Computed values

CaSnO3 (R-3), (10-17) surface | r²SCAN | surface formation energy 1.10 J/m^2
orthorhombic Zn₂BaO₃ (#36), (010) surface | r²SCAN | surface formation energy 0.71 J/m^2
cubic ordered InAs₀.₇₅P₀.₂₅ (#215), (110) surface | r²SCAN+rVV10 | surface formation energy 0.73 J/m^2
K2UOS3 (Pnma), (101) surface | r²SCAN | surface formation energy 0.26 J/m^2
trigonal TaScC (#156), (0001) surface | r²SCAN+rVV10 | surface formation energy 1.89 J/m^2
hexagonal Mo₃KSe₃ (#176), (101̄0) surface | r²SCAN | surface formation energy 0.18 J/m^2
tetragonal SnInAgSe₄ (#82), (101) surface | r²SCAN+rVV10 | surface formation energy 0.51 J/m^2
trigonal WN₁₈ (#147), (022̄1) surface | r²SCAN+rVV10 (remark: perhaps lowered by a distortion) | surface formation energy 0.13 J/m^2
tetragonal TlPdAs (#129), (001) surface | r²SCAN | surface formation energy 0.12 J/m^2
orthorhombic Sn₅InNiY₂ (#38), (115) surface, ISPIN = 1 | r²SCAN | surface formation energy 0.85 J/m^2
monoclinic MgSbF₅ (#15), (010) surface | r²SCAN+rVV10 | surface formation energy 0.36 J/m^2
cubic Zn₂PtTi (#216), (221) surface | r²SCAN | surface formation energy 1.75 J/m^2
tetragonal CuK₂Cl₅ (#107), (100) surface | r²SCAN+rVV10 | surface formation energy 0.26 J/m^2
In2SbTe3 (Immm), (105) surface | RPBE | surface formation energy 0.07 J/m^2
monoclinic CuGe₂Sb₃ (#9), (100) surface | r²SCAN | surface formation energy 0.55 J/m^2
MgHg2Cd2Te5 (I-4m2), (100) surface | r²SCAN+rVV10 | surface formation energy 0.35 J/m^2
tetragonal SnBeCu₂Te₄ (#82), (121) surface | r²SCAN+rVV10 (remark: may be polar) | surface formation energy 0.58 J/m^2
cubic RuTcV₂ (#225), (210) surface | r²SCAN | surface formation energy 3.14 J/m^2
Li3LaPt2 (C2/m), (310) surface | r²SCAN | surface formation energy 0.81 J/m^2
tetragonal Ni₂Mn (#141), (001) surface | r²SCAN | surface formation energy 2.11 J/m^2
tetragonal Fe2B (I4/mcm), (211) surface | r²SCAN | surface formation energy 2.64 J/m^2
cubic VCo₂Ge (#225), (110) surface | r²SCAN | surface formation energy 2.11 J/m^2
orthorhombic Ru₅CoSc₆ (#71), (101) surface | r²SCAN | surface formation energy 2.09 J/m^2
AlI3Cl6 (C2/c), (101) surface | r²SCAN+rVV10 | surface formation energy 0.18 J/m^2